Simulation summary

* ordered Ga$_{0.5}$Al$_{0.5}$Sb in P-4m2, Ni dopant on an Al site (Ni$_\text{Al}$), alloy with ordered site occupancies: DD-RSH-CAM (remark: this charge state isn't settled) d$_{min}$(Ni–Sb), q = -1 2.64 Å, displacement of Ni from the lattice site in charge state -1 0.10 Å